Formula	Symmetry	Case	Method	Remark	Result
AlGa₂N₃	P3m1	-	PET-OMAD-S (machine-learned potential)	-	volume 11 Å³ per atom
RbKMg2F6	P4/mmm	-	SevenNet-l3i5 (machine-learned potential)	-	volume 14 Å³ per atom
VTiHf₂O₈	P2	ε_[010] = +1.2%, uniaxial	MACE-MPA-0 (machine-learned potential)	-	energy relative to the unstrained cell 0.877 meV/atom; uniaxial stress, positive in tension 1.821 GPa
MoReTe4	P-6m2	at 1 GPa	DFT-LDA	-	density of states at the Fermi level 0.683 states/eV per atom; spin polarisation near the Fermi level 16.51 %; largest spin moment on one atom 0.396 μB
WTa₂Ge₆	C222	ε_[100] = -4.5%, uniaxial	GGA-PBE	-	lattice constant a 4.735 Å; lattice constant b 8.768 Å; lattice constant c 6.805 Å; density 11.54 g/cm³; mean distance to the nearest neighbour 2.653 Å; shortest distance from W to its first shell of neighbours 2.650 Å
Cd₂BaS₃	Cmmm	under an applied pressure of 1 GPa	GGA-PBEsol	-	lattice constant a 5.182 Å; lattice constant b 15.09 Å; lattice constant c 4.059 Å; density 4.798 g/cm³; mean distance to the nearest neighbour 2.625 Å; shortest distance from Ba to its first shell of neighbours 3.229 Å
NiIrSi₂	Pm	-	GGA-PBE	-	density of states within about 0.4 eV of the Fermi level 0.282 states/eV per atom
Ni₅Pd₄Fe₂Mn	Pmm2	(001) biaxial strain, ε = -2%	DFT-LDA	-	magnetic moment 1.1 μB per atom
CSi₃	C2	-	GGA-PBE	-	theoretical band gap 0.0 eV
GaIn₂ScN₄	Cm	(001)-plane biaxial strain: -1.5%, cell clamped out of plane	GGA-PBEsol	-	electron effective mass 0.15 electron masses
Ti₂CaBaO₆	Fm3̄m	(001) biaxial strain, ε = +2.4%	GGA-PBEsol	-	electron effective mass 0.57 electron masses
Sn₂Cu₃Ni₃	Pmm2	ε_[001] = +1%, uniaxial	MACE-MPA-0 (machine-learned potential)	-	volume 14 Å³ per atom
Al₂Ga₂PAs₃	P4̄m2	(001) biaxial strain, ε = -0.5%	r²SCAN	without LO-TO splitting	highest zone-center phonon 431 cm⁻¹
ZrHf₃O₈	P4̄m2	-	DFT-LDA	-	volume 11 Å³ per atom
tungsten digermanide (WGe₂)	I4/mmm	ε_[001] = -0.75%, uniaxial	MACE-MPA-0 (machine-learned potential)	-	energy relative to the unstrained cell 0.861 meV/atom; uniaxial stress, positive in tension -2.400 GPa
Ga3AlB2N6	Cm	at 2.5 GPa	DFT-LDA	-	theoretical band gap 1.7 eV